When the reaction of adsorbed Al(CH3) with adsorbed H to form adsorbed Al and adsorbed CH4 on Al-terminated Ni2Al3(10-11) is calculated with harmonic transition-state theory on rev-vdW-DF2 (remark: this method missed its lab check on barriers), the log10 of the forward rate constant in s⁻¹ (200 °C, per site at unit coverages) is -6.1, the log10 of the forward rate constant in s⁻¹ (300 °C, per site at unit coverages) is -2.7, the log10 of the forward rate constant in s⁻¹ (400 °C, per site at unit coverages) is -0.4 and the log10 of the backward rate constant in s⁻¹ (300 °C, per site at unit coverages) is -1.5.
When the elementary step RuH(PF3)4* + * → Ru(PF3)4* + H* on Ru(0001) is calculated with harmonic transition-state theory on rev-vdW-DF2 (remark: this method missed its lab check on barriers; a bond is so stretched that an adsorbate may be little more than its pieces), the log10 of the forward rate constant in s⁻¹ (200 °C) is 12.5, the log10 of the forward rate constant in s⁻¹ (300 °C) is 12.7 and the log10 of the forward rate constant in s⁻¹ (400 °C) is 12.8.
When the reaction Ru(Me-amd)2(CO)2* → Ru(Me-amd)(CO)2* + Me-amd* on Al-terminated RuAl(100) precovered with 4.3 C2H5 per nm² (1.61 nm² cell, Me-amd: N,N'-dimethylacetamidinate) is calculated with harmonic transition-state theory on RPBE//rev-vdW-DF2 (remark: the barrier may be too high, as the path starts above the reactants' lowest state; only an estimate, as no saddle converged; may be too fast, as any rise to the separated fragments isn't counted; the reactant is unbound in this method, so this means little), the log10 of the forward rate constant in s⁻¹ (200 °C) is -27.8, the log10 of the forward rate constant in s⁻¹ (300 °C) is -21.4 and the log10 of the forward rate constant in s⁻¹ (400 °C) is -16.9.
We ran harmonic transition-state theory on rev-vdW-DF2 on N2H4* → 2 NH2* on CH2CHCH2-precovered Mo(321) (2.7 CH2CHCH2/nm²) (1.11 nm² of surface per periodic cell) (remark: this method missed its lab check on clean surfaces' barriers; the layer rearranges into a higher form than its reference, and a lower one may exist) and found that its log10 of the forward rate constant in s⁻¹ (200 °C) is 12.8, its log10 of the forward rate constant in s⁻¹ (300 °C) is 13.0 and its log10 of the forward rate constant in s⁻¹ (400 °C) is 13.1.
We ran harmonic transition-state theory on r2SCAN+rVV10//rev-vdW-DF2 on the elementary reaction SiH3Cl* → SiH2Cl* + H* on Si-terminated WSi2(112) (tetragonal phase) at a preadsorbed Si coverage of 14.5 nm⁻² (1.24 nm² of surface per periodic cell) (remark: the same calculation in rev-vdW-DF2 missed its lab check on clean surfaces' barriers; the surface itself rearranges; the layer rearranges into a lower form than its reference; an adsorbed state may be short-lived; the search may have missed a lower arrangement of the layer) and found that its log10 of the forward rate constant in s⁻¹ (200 °C) is 8.1, its log10 of the forward rate constant in s⁻¹ (300 °C) is 8.6 and its log10 of the forward rate constant in s⁻¹ (400 °C) is 9.0.
When CH2C(CH)CH2(ads) → CH2C(C)CH2(ads) + H(ads) on Al-terminated NiAl(100) is calculated with harmonic transition-state theory on optB88-vdW//rev-vdW-DF2 (remark: the same calculation in rev-vdW-DF2 missed its lab check on barriers; an H atom lies under the surface at this top, so a lower path may exist; a much lower path may exist), the log10 of the forward rate constant in s⁻¹ (200 °C) is -5.1, the log10 of the forward rate constant in s⁻¹ (300 °C) is -1.9, the log10 of the forward rate constant in s⁻¹ (400 °C) is 0.3 and the log10 of the backward rate constant in s⁻¹ (300 °C, per site at unit coverages) is 0.1.
When the elementary step CoH* → Co* + H* on Co/Si-terminated CoSi2(110) is calculated with harmonic transition-state theory on r2SCAN+rVV10//rev-vdW-DF2 (remark: the same calculation in rev-vdW-DF2 missed its lab check on barriers), the log10 of the forward rate constant in s⁻¹ (200 °C) is 9.8, the log10 of the forward rate constant in s⁻¹ (300 °C) is 10.3, the log10 of the forward rate constant in s⁻¹ (400 °C) is 10.7 and the log10 of the backward rate constant in s⁻¹ (300 °C, per site at unit coverages) is 9.1.
We ran harmonic transition-state theory on r2SCAN+rVV10//rev-vdW-DF2 on the dissociation step *Al(CH3)2F → *Al(CH3)F + *CH3 on the (211) facet of Rh (remark: the same calculation in rev-vdW-DF2 missed its lab check on barriers; the slab's lower magnetic state isn't used) and found that its log10 of the forward rate constant in s⁻¹ (200 °C) is 12.2, its log10 of the forward rate constant in s⁻¹ (300 °C) is 12.2, its log10 of the forward rate constant in s⁻¹ (400 °C) is 12.2, its log10 of the backward rate constant in s⁻¹ (300 °C, per site at unit coverages) is 9.1 and its log10 of the reaction probability per collision from the gas (300 °C) is 0.0.
When the reaction Ni(CH3CH(CH2)NC(CH3)NCH(CH3)CH3)(iPr-amd)* → Ni(iPr-amd)* + CH3CH(CH2)NC(CH3)NCH(CH3)CH3* on Ni/Si-terminated NiSi(010) (axes b < a < c) (iPr-amd: N,N'-diisopropylacetamidinate) is calculated with harmonic transition-state theory on RPBE//rev-vdW-DF2 (remark: the surface itself rearranges; may include a sideways shift of the top layer, which this method favours; no saddle, as the path falls straight to the products), the log10 of the forward rate constant in s⁻¹ (200 °C) is 11.4, the log10 of the forward rate constant in s⁻¹ (300 °C) is 11.6 and the log10 of the forward rate constant in s⁻¹ (400 °C) is 11.7.
We ran harmonic transition-state theory on optB88-vdW//rev-vdW-DF2 on the reaction Ir(acac)(CO)2* → Ir(CO)2* + acac* on Ir(111) precovered with 3.7 NH per nm² (1.61 nm² cell, acac: acetylacetonate) (remark: the same calculation in rev-vdW-DF2 missed its lab check on clean surfaces' barriers; the layer has a lower arrangement that the search missed; the barrier may be far too high, as the path may not begin at the reactant's lowest pose; the layer rearranges into a higher form than its reference, and a lower one may exist; the search may have missed a lower arrangement of the layer; DFT didn't follow the whole path; may be too fast, as any rise to the separated fragments isn't counted) and found that its log10 of the forward rate constant in s⁻¹ (200 °C) is -3.2, its log10 of the forward rate constant in s⁻¹ (300 °C) is -0.3, its log10 of the forward rate constant in s⁻¹ (400 °C) is 1.7 and its log10 of the reaction probability per collision from the gas (300 °C, if the layer doesn't block it) is 0.0.
When the reaction Cu(dmap)* → Cu* + dmap* on Al/Cu-terminated θ-CuAl2(101) (dmap: 1-dimethylamino-2-propoxide) is calculated with harmonic transition-state theory on rev-vdW-DF2 (remark: this method missed its lab check on barriers), the log10 of the forward rate constant in s⁻¹ (200 °C) is 8.9, the log10 of the forward rate constant in s⁻¹ (300 °C) is 9.5, the log10 of the forward rate constant in s⁻¹ (400 °C) is 10.0 and the log10 of the backward rate constant in s⁻¹ (300 °C, per site at unit coverages) is 8.1.
When the reaction MoO2Br2* → MoO2Br* + Br* on Si-terminated tetragonal MoSi2(112) precovered with 8.1 Cl per nm² (1.24 nm² cell) is calculated with harmonic transition-state theory on rev-vdW-DF2 (remark: this method missed its lab check on clean surfaces' barriers; the surface itself rearranges; an adsorbed state may be short-lived; the layer has a lower arrangement that the search missed; the barrier may be far too high, as the path may not begin at the reactant's lowest pose; the saddle has no imaginary mode on a rigid slab; the layer rearranges into a higher form than its reference, and a lower one may exist; may include a further rebuilding of the surface; may be too fast, as any rise to the separated fragments isn't counted), the log10 of the forward rate constant in s⁻¹ (200 °C) is -5.1, the log10 of the forward rate constant in s⁻¹ (300 °C) is -2.3 and the log10 of the forward rate constant in s⁻¹ (400 °C) is -0.2.
When SiI2N(CH3)2(ads) → SiIN(CH3)2(ads) + I(ads) on Si-terminated Mo5Si3(110) is calculated with harmonic transition-state theory on RPBE//rev-vdW-DF2, the log10 of the forward rate constant in s⁻¹ (200 °C) is 11.8, the log10 of the forward rate constant in s⁻¹ (300 °C) is 12.0, the log10 of the forward rate constant in s⁻¹ (400 °C) is 12.1 and the log10 of the backward rate constant in s⁻¹ (300 °C, per site at unit coverages) is 0.5.
When the reaction TaCp2(NH)* + H* → TaCp(NH)* + CpH* on N-terminated ε-TaN(10-11) is calculated with harmonic transition-state theory on r2SCAN+rVV10//rev-vdW-DF2 (remark: the same calculation in rev-vdW-DF2 missed its lab check on barriers; the barrier may be far too high, as the path may not begin at the reactant's lowest pose; the path's real top is probably higher; only an estimate, as no saddle converged), the log10 of the forward rate constant in s⁻¹ (200 °C, per site at unit coverages) is -9.9, the log10 of the forward rate constant in s⁻¹ (300 °C, per site at unit coverages) is -5.3, the log10 of the forward rate constant in s⁻¹ (400 °C, per site at unit coverages) is -2.0 and the log10 of the backward rate constant in s⁻¹ (300 °C, per site at unit coverages) is -6.0.
We ran harmonic transition-state theory on rev-vdW-DF2 on Co(CO)3(NO)* ⟶ Co(CO)3* + NO* on Co/Si-terminated CoSi(100) with a CH3 areal density of 5.1 per nm² (1.17 nm² of surface per periodic cell) (remark: this method missed its lab check on clean surfaces' barriers; the surface itself rearranges; the layer rearranges into a higher form than its reference, and a lower one may exist; an adsorbed state may be short-lived; the barrier may be too high, as the path starts above the reactants' lowest state; the saddle has no imaginary mode on a rigid slab; may be too fast, as any rise to the separated fragments isn't counted; further bonds break past the saddle) and found that its log10 of the forward rate constant in s⁻¹ (200 °C) is 7.6, its log10 of the forward rate constant in s⁻¹ (300 °C) is 8.4 and its log10 of the forward rate constant in s⁻¹ (400 °C) is 8.9.
We ran harmonic transition-state theory on optB88-vdW//rev-vdW-DF2 on the reaction CH3N* → CH3* + N* on Al-terminated D023-ZrAl3(110) (remark: the same calculation in rev-vdW-DF2 missed its lab check on barriers) and found that its log10 of the forward rate constant in s⁻¹ (200 °C) is -2.0, its log10 of the forward rate constant in s⁻¹ (300 °C) is 0.9, its log10 of the forward rate constant in s⁻¹ (400 °C) is 2.9 and its log10 of the backward rate constant in s⁻¹ (300 °C, per site at unit coverages) is -3.7.
We ran harmonic transition-state theory on r2SCAN+rVV10//rev-vdW-DF2 on RhCl3* decomposition to RhCl2* + Cl* over Al/Rh-terminated RhAl(110) with 15.8 atoms/nm² of predeposited rhodium (1.01 nm² of surface per periodic cell) (remark: the same calculation in rev-vdW-DF2 missed its lab check on clean surfaces' barriers; the surface itself rearranges; it may split as it lands; may be too fast, as any rise to the separated fragments isn't counted) and found that its log10 of the forward rate constant in s⁻¹ (200 °C) is 10.2, its log10 of the forward rate constant in s⁻¹ (300 °C) is 10.7 and its log10 of the forward rate constant in s⁻¹ (400 °C) is 11.0.